DFT results

At the r²SCAN level, an O atom (bonded to 1 Ga and 3 Zn at 1.93 to 2.36 Å) in low-density amorphous structure of InGaZnO4 at 5.53 grams per cubic centimetre (defect-free, melt-quenched sample 5) (remark: such values missed their lab check; a learned potential made the glass) shows an oxygen-17 quadrupolar coupling C_Q of 3.63 MHz and a quadrupolar asymmetry of 0.14.